DFT results

Compound & Case & Method & Remark & log10(k$_{max}$ / s⁻¹) for total one-step unimolecular decomposition at 100 °C, with k$_{max}$ an upper bound & log10(k$_{max}$ / s⁻¹) for total one-step unimolecular decomposition at 200 °C, with k$_{max}$ an upper bound & log10(k$_{max}$ / s⁻¹) for total one-step unimolecular decomposition at 300 °C, with k$_{max}$ an upper bound & log10(k$_{max}$ / s⁻¹) for total one-step unimolecular decomposition at 400 °C, with k$_{max}$ an upper bound & Temperature at which the upper bound on the total single-step unimolecular decomposition rate constant reaches 0.01 s⁻¹ [°C] \\
\hline
gaseous CH2CCHNCH2 & 10 Pa in 100 Pa of N2 & unimolecular rate theory on PBE0-D3(BJ) & the same calculation in ωB97M-V missed its lab check on main-group rates; faster routes may be missing & -18.9 & -11.2 & -6.3 & -3.1 & 445 \\
gaseous Cu(P(CH3)3)Cp & 10 Pa in 100 Pa of N2 & unimolecular rate theory on PBE0-D3(BJ) & the same calculation in ωB97M-V missed its lab check on main-group rates & -13.6 & -7.0 & -2.7 & 0.3 & 320 \\
gaseous CH2CNCCH & 10 Pa in 100 Pa of N2 & unimolecular rate theory on ωB97M(2)//PBE0-D3(BJ) & the same calculation in ωB97M-V missed its lab check on main-group rates; faster routes may be missing & -31.7 & -21.2 & -14.4 & -9.8 & 710 \\